DFT results

When tetragonal InK₄IBr₄ (space group I4/m) is calculated with WC (remark: doubtful: it includes the strain energy of another functional's geometry), the mixing energy relative to K₄InBr₅ and K₄InI₅ in the I4/m structure is 3.191 meV atom⁻¹.